Calculated properties

(11-20) Cu3Sn surface (space group P63/mmc, #194), slab thickness = 5.5 Å by r2SCAN+SOC (remark: doubtful) → work function 4.31 eV
(100) Fe2IrRh6 surface (space group C2/m, #12), slab thickness = 12.4 Å by hybrid DFT (HSE06) (remark: doubtful) → work function 4.86 eV
(10-10) Ca2Ag surface (space group P-62m, #189), slab thickness = 7.1 Å by hybrid DFT (HSE06) → work function 2.76 eV
TaW5Mo (space group Fmm2), (010) surface, 11.2 Å film by r2SCAN+SOC → work function 4.84 eV